DFT results

Task: estimate the PBEsol on HSE06 geometries result for a substitutional nitrogen impurity at the oxygen site (NO) in cassiterite (stannic oxide) (charge +3, spin 1, about C1 symmetry, nucleus: O with 3 Sn at 2.05 to 2.09 Å, 2.55 Å from the atom with the most spin) (remark: this charge is never the stable one).
Answer: isotropic ¹⁷O hyperfine coupling a -7.22 MHz, axial ¹⁷O hyperfine coupling b (A∥ = a + 2b) -5.81 MHz, quadrupole coupling eQVzz/h of ¹⁷O 6.00 MHz and net spin on the atom (in its Voronoi cell) 0.071 electrons

Q: What does RPBE ΔSCF on r2SCAN+rVV10 geometries give for an O atom (bonded to Ru, and to Ni of the surface) of intact adsorbed RuO4 on bare Pnma-NiSi(010) (shortest cell edge along b) (coverage = 0.89/nm2) (remark: its lab check passed, but had no case like this; the thin slab distorts; the surface is metastable, as it has a lower form; partly dissociated, with a bond stretched by over 18%; at best metastable, as a reacted form is lower)?
A: The core-level O 1s binding energy (from the Fermi level, calibrated to one measured line) is 529.24 eV.

Q: What does HSE06 on r2SCAN geometries give for an O atom (bonded to 4 Zn; 2.64 Å from the defect) at an O vacancy holding one H (charge -1; as H on metal; the missing O was bonded to 2 In and 1 Zn; nearest metals In at 2.1 Å, In at 2.1 Å, Zn at 2.2 Å, Zn at 2.7 Å and Zn at 3.6 Å) in InGaZnO4 (amorphous, low density, 4.75 g/cm³) (remark: such values missed their lab check; a learned potential made the glass; metals trap two of the electrons, and in HSE06 such forms are almost never as stable as charge +1)?
A: The quadrupole coupling C_Q of ¹⁷O is -3.01 MHz.

Q: What does r2SCAN+rVV10 give for an unsupported (001) nanosheet comprising 4 cationic layers of m-HfO2 (P21/c) (each surface carrying 2 added H2O per 26 Å²) (remark: not checked against measurements)?
A: The mean bond length in cation layer 1 (counted from the surface, mean of both faces) is 2.131 Å and the mean bond length in cation layer 2 (counted from the surface, mean of both faces) is 2.123 Å.

Q: What does ωB97X-D3(BJ) give for gaseous NbF5(C2H4)⁻ (doublet, anion of: (ethylene)pentafluoroniobium)?
A: The largest F-Nb-F angle is 172 degrees.

Q: What does r2SCAN give for an In atom (bonded to 5 O; 2.62 Å from the defect) at an O vacancy (charge +2; the missing O was bonded to 4 In; nearest metals In at 2.1 Å, In at 2.5 Å, In at 2.6 Å, In at 2.7 Å and Zn at 3.6 Å) in amorphous In-Ga-Zn-O (In:Ga:Zn = 2:1:1) (remark: not checked against measurements; a learned potential made the glass; without the cell's charged background, about 0.2 eV higher per unit of positive charge; with the core hole its sign may differ)?
A: The initial-state In 1s binding-energy shift (relative to its element's mean in the defect-free film) is 0.13 eV and the initial-state In 1s binding-energy shift (relative to the same atom without the defect) is 0.15 eV.

Q: What does a collision-limit estimate on r2SCAN-D4//PBE0-D3(BJ) give for the gas-phase reaction TaCl2(NH2)3 → TaCl(NH2)3 + Cl (remark: not checked against measurements)?
A: The log10 of an upper bound on the high-pressure rate constant in s⁻¹ (200 °C) is -28.8, the log10 of an upper bound on the high-pressure rate constant in s⁻¹ (300 °C) is -20.7 and the log10 of an upper bound on the high-pressure rate constant in s⁻¹ (400 °C) is -15.0.

Task: estimate the RPBE//rev-vdW-DF2 result for CHOH* → CH* + OH* on Ru(0001).
Answer: activation barrier from the adsorbed reactant 0.34 eV

Q: What does scalar-relativistic ωB97M-V give for the Co + I system (two neutral atoms in free space) (different orbitals for different spins, lowest state found) (remark: unlike r2SCAN's)?
A: The net number of unpaired spins (0.35 Å apart) is 2 and the net number of unpaired spins (1.2 Å apart) is 0.00.

Q: What does rev-vdW-DF2 with spin-orbit coupling give for double-layer WSSe with AbA BcB stacking order and Se-terminated outer surfaces (planes Se, W, S, S, W, Se) (planes listed from the bottom, A/B/C for anions, doped via symmetric top and back gates, Fermi-Dirac smearing of 300 K, atomic coordinates frozen) (remark: not checked against measurements; rough if the carriers fill a light pocket)?
A: The Fermi level minus the valence band maximum with 3×10¹³ holes per cm² is -90 meV, the Fermi level minus the valence band maximum with 1×10¹³ holes per cm² is -20 meV, the Fermi level minus the valence band maximum with 0.3×10¹³ holes per cm² is 23 meV, the Fermi level minus the conduction band minimum with 0.3×10¹³ electrons per cm² is -49 meV, the Fermi level minus the conduction band minimum with 1×10¹³ electrons per cm² is -13 meV and the Fermi level minus the conduction band minimum with 3×10¹³ electrons per cm² is 30 meV.

Task: estimate the rev-vdW-DF2//r2SCAN+rVV10 result for the reaction SiHCl3(g) → SiHCl2* + Cl* (dissociative adsorption; SiHCl2 goes to the Ge atom and Cl to the Si atom) at two bonded surface atoms (bare Si and bare Ge) on H-terminated Si(110) except at the reaction site (1.25 nm² slab cell) (remark: r2SCAN+rVV10 missed its lab check on barriers).
Answer: activation barrier (from the adsorbed state) 0.32 eV, transition-state energy (relative to the separated reactants) -0.04 eV, reverse barrier 1.84 eV and overall barrier (largest rise from any state to a later one) 0.32 eV

Task: estimate the B2GP-PLYP-D3(BJ)//ωB97X-D3(BJ) result for the Ge(NH2)3 + Cl⁻ channel of DEA to gaseous GeCl(NH2)3 (remark: not checked against measurements).
Answer: thermochemical threshold energy at 0 K 0.73 eV

Q: What does r2SCAN ΔSCF on HSE06 geometries give for the mean line of the regular Si atoms inside the Si in a stack of model of the nitrided Si(110)–SiO2 interface (remark: one small model of the interface)?
A: The core-level Si 2p binding energy (from the valence band maximum of Si, calibrated to one measured line) is 99.26 eV.

Task: estimate the B2GP-PLYP-D3(BJ)//ωB97X-D3(BJ) result for the gas-phase ion-pair formation e⁻ + InF3(NCMe) → InF2(NCMe)⁺ + F⁻ + e⁻ (NCMe: acetonitrile) (remark: not checked against measurements).
Answer: thermochemical threshold energy at 0 K 8.55 eV

Q: What does r2SCAN-D4/SMD//B3LYP-D4 give for the aqueous cleavage of the Si-Si bond of SiH(SiH3)2-SiH3 (a cluster model of silicon) by HCl (3 further explicit waters, etchant at 1 mol/L, its parts already together, direct path with no adduct) (remark: this method missed its lab check)?
A: The Gibbs energy barrier at 25 °C (largest rise from the reactants or any minimum reached first) is 144.5 kJ/mol and the log10 of the Eyring rate per bond in s⁻¹ (25 °C, 1 mol/L of preassociated etchant) is -12.5.

Task: estimate the scalar-relativistic LDA result for the F + Ti system (two neutral atoms in free space) (lowest-energy electronic solution found, vs. two non-interacting atoms) (remark: not checked against measurements).
Answer: interaction energy (1.5 Å apart) -6.198 eV

Q: What does HSE06 give for N on Ge's site next to Si on Ge's site in diamond-cubic Ge (Fd-3m) (at the measured lattice, charge +1, C3v symmetry, local vibrational mode: the 2nd highest of 4, shared by the defect's N and Si, 2-fold degenerate)?
A: The harmonic wavenumber (64-site cell, one k-point) is 415 cm-1.

Q: What does PBEsol give for an isolated Cu atom adsorbed on the basal plane of single-layer 1T-PtSe2 (unreacted with the surface) (remark: the same calculation in r2SCAN+rVV10 missed its lab check)?
A: The binding energy against the free atom (positive if bound) is 2.16 eV.

Q: What does r2SCAN give for F trapped at a vacancy of N in tantalum mononitride (TaN) (P-62m, no. 189) (F coordinated by 5 Ta) (remark: not checked against measurements)?
A: The binding energy of interstitial F to the vacancy (positive if they attract, without zero-point energy) is 0.18 eV and the binding energy of interstitial F to the vacancy (positive if they attract, with zero-point energy) is 0.23 eV.

Task: estimate the optB88-vdW//rev-vdW-DF2 result for Al(CH3CH(CH2)CH3)I2 adsorbed on Al-terminated θ-CuAl2(001) (remark: the same calculation in rev-vdW-DF2 missed its lab check on binding energies).
Answer: harmonic free energy of adsorption at 10 Pa (200 °C) -0.81 eV, harmonic free energy of adsorption at 10 Pa (300 °C) -0.52 eV and harmonic free energy of adsorption at 10 Pa (400 °C) -0.24 eV

Task: estimate the HSE06-D3(BJ)//r2SCAN+rVV10 result for the reaction SiCl3CH3(g) → SiCl2CH3* + Cl* (dissociative adsorption) at two neighbouring top atoms (bare Si and bare Si) on otherwise hydrogen-covered 4H-SiC(0001) (0.98 nm² slab cell) (remark: r2SCAN+rVV10 missed its lab check on barriers; a spin crossing wasn't calculated).
Answer: reverse barrier 2.64 eV

Task: estimate the HSE06 ΔSCF on r2SCAN geometries result for a Ga atom (neighbours O at 1.85, 1.87 and 1.88 Å; H at 1.54 Å; nearest metal Ga at 3.00 Å; 1.54 Å from the defect) at an O vacancy holding one H (charge -1; as H on metal; the missing O was bonded to 2 In and 1 Ga; nearest metals In at 1.8 Å, In at 2.1 Å, Ga at 2.1 Å, In at 3.7 Å and Ga at 3.7 Å) in a-In-Ga-O (cation ratio In:Ga = 1:1) (remark: not checked against measurements; a learned potential made the glass; metals trap two of the electrons, and in HSE06 such forms are almost never as stable as charge +1; without the cell's charged background, about 0.2 eV higher per unit of positive charge).
Answer: core-level Ga 2p binding-energy shift (relative to its element's mean in the defect-free film) -0.41 eV

Task: estimate the B2GP-PLYP-D3(BJ)//ωB97X-D3(BJ) result for the gas-phase ion-pair formation e⁻ + TiEtCl2 → TiEtCl⁺ + Cl⁻ + e⁻ (remark: not checked against measurements).
Answer: thermochemical threshold energy at 0 K 8.15 eV

Task: estimate the scalar-relativistic CCSD(T) result for the Y + Sb system (two neutral atoms in free space) (lowest-energy electronic solution found, vs. two non-interacting atoms) (remark: not checked against measurements; less sure, as one determinant describes the pair poorly).
Answer: interaction energy (1.6 Å apart) 24.73 eV